compound & symmetry & case & functional & remark & result \\
\hline
beta-silicon nitride & P6₃/m, no. 176 & Bi-for-Si substitution (Bi_Si), charge state -1, off-site Bi (interstitial–vacancy-like), free-carrier scattering neglected, defect concentration 1×10²⁰ cm⁻³, 300 K, RTA & HSE06 (partly with r2SCAN force constants) + T-matrix and Boltzmann transport & the same calculation in r2SCAN missed its lab check on dopants that give free carriers; the defect's scattering is probably a little low; this method makes the pure crystal's conductivity far too high & ν at 50% cumulative κ_L 5.2 THz; phonon MFP at 50% thermal conductivity accumulation 43 nm \\
adsorbed AlH(CH₃) on Me-amd-precovered (3.0 nm⁻²) Al/Ni-terminated NiAl(110) & - & 1.64 nm² cell, Me-amd: N,N'-dimethylacetamidinate & RPBE//rev-vdW-DF2 & the same calculation in rev-vdW-DF2 missed its lab check on clean surfaces; the clean surface's cell may differ in width & change in E_ads with respect to the pristine surface (positive = less strongly bound) 0.94 eV \\